Computed values

- Nb2RuCo3 [R-3m]: DFT-r2SCAN theoretical band gap 0.00 eV
- Ta2MnPt9 [P4/mmm], at the lattice parameters of Zr2MnPt9: DFT-PBEsol bulk modulus 240 GPa
- ZnGa2S4 [P-3m1]: r2SCAN+rVV10 hole mass (harmonic mean over directions) 0.543 m_e
- K2NaTiOF5 [I4mm]: SevenNet-l3i5 (machine-learned potential) energy of formation -3.09 eV per atom
- Bi2Se3 [P31c], +2% biaxial strain in the (10-10) plane: r2SCAN+rVV10 (remark: doubtful) hole mass (harmonic mean over directions) 0.656 m_e [measured: unstrained Bi2Se3 (R-3m): hole mass 0.12 m_e]
- C2HgN2Se2 [C2/m], at 2 gigapascals: r2SCAN+D3(BJ) (remark: doubtful) mean electron mass 0.79 electron masses
- Na2CdGeS4 [I-42m]: RPA@r2SCAN (remark: doubtful: it includes the strain energy of another functional's geometry) energy of formation -0.99 eV per atom
- NiTe5 [Cmmm]: PET-OMat-S (machine-learned potential) shear modulus (Hill average) 9.10 GPa, Young's modulus (Hill average) 23.30 GPa, Poisson's ratio (Hill average) 0.280, longitudinal speed of sound in a polycrystal 2.199 km/s, transverse speed of sound in a polycrystal 1.215 km/s, elastic Debye temperature 127.9 K
- Ag2ZnSiSSe3 [Cm]: DFT-r2SCAN lattice constant a 10.84 Å, lattice constant b 8.240 Å, lattice constant c 8.355 Å, density 5.148 g/cm³, mean distance to the nearest neighbour 2.331 Å, β of the conventional cell 90.61 °
- Al8P5Bi3 [Amm2]: DFT-r2SCAN theoretical smallest direct gap 0.625 eV
- UAuCu4 [F-43m], under uniaxial strain of +1.6% in the [001] direction: MACE-MPA-0 (machine-learned potential) (remark: not the ground state) energy relative to the unstrained cell 1.349 meV/atom, uniaxial stress, positive in tension 1.728 GPa
- Ni7Sb [P-6m2]: PBEsol+DMFT largest lasting moment of a d shell in the paramagnet 0.355 μB, largest instantaneous moment of a d shell 1.042 μB, mass enhancement of the quasiparticles 2.013